We ran PET-OMAD-S (machine-learned potential) on Cu3SnTe4 in I-42m, tetragonal and found that its c44 is 23.25 GPa, its VRH Poisson's ratio is 0.367, its longitudinal wave velocity of the polycrystalline aggregate is 3.496 km s⁻¹, its shear sound speed (polycrystalline) is 1.602 km s⁻¹ and its Debye temperature (elastic) is 178.9 K. When InAl4N3As2 in I-4m2 is calculated with PET-OMAD-S (machine-learned potential), the c44 is 74.25 GPa, the VRH Poisson's ratio is 0.309, the estimated Vickers hardness (empirical correlation) is 8.052 GPa, the longitudinal wave velocity of the polycrystalline aggregate is 6.516 km s⁻¹, the shear sound speed (polycrystalline) is 3.427 km s⁻¹ and the Debye temperature (elastic) is 461.0 K. We ran DFT-LDA on ScRuRhGa in F-43m, cubic and found that its c44 is 84.70 GPa, its VRH Poisson's ratio is 0.320, its longitudinal wave velocity of the polycrystalline aggregate is 5.769 km s⁻¹, its shear sound speed (polycrystalline) is 2.969 km s⁻¹ and its Debye temperature (elastic) is 409.3 K. When Li2BaSe2 in P-3m1, trigonal is calculated with PET-OMat-S (machine-learned potential), the c44 is 24.83 GPa, the VRH Poisson's ratio is 0.236, the longitudinal wave velocity of the polycrystalline aggregate is 3.946 km s⁻¹, the shear sound speed (polycrystalline) is 2.319 km s⁻¹ and the Debye temperature (elastic) is 258.3 K. We ran PET-OMat-S (machine-learned potential) on Li2CaZnSb2 in P-4m2, tetragonal and found that its c44 is 12.15 GPa, its VRH Poisson's ratio is 0.301, its longitudinal wave velocity of the polycrystalline aggregate is 3.793 km s⁻¹, its shear sound speed (polycrystalline) is 2.022 km s⁻¹ and its Debye temperature (elastic) is 226.5 K. When NaK2Br3 in I4/mmm, tetragonal is calculated with PET-MAD-S 1.6 (machine-learned potential), the c44 is 6.57 GPa, the VRH Poisson's ratio is 0.252, the longitudinal wave velocity of the polycrystalline aggregate is 3.241 km s⁻¹, the shear sound speed (polycrystalline) is 1.865 km s⁻¹ and the Debye temperature (elastic) is 192.4 K. We ran MACE-MPA-0 (machine-learned potential) on ordered Sr2LaAl0.5In0.5O in I4/mmm, tetragonal and found that its c44 is 39.58 GPa, its VRH Poisson's ratio is 0.214, its longitudinal wave velocity of the polycrystalline aggregate is 4.267 km s⁻¹, its shear sound speed (polycrystalline) is 2.572 km s⁻¹ and its Debye temperature (elastic) is 283.1 K. We ran SevenNet-0 (machine-learned potential) on YIrInGa4 in P4/mmm, tetragonal and found that its c44 is 16.75 GPa, its VRH Poisson's ratio is 0.402, its longitudinal wave velocity of the polycrystalline aggregate is 3.677 km s⁻¹, its shear sound speed (polycrystalline) is 1.487 km s⁻¹ and its Debye temperature (elastic) is 186.4 K.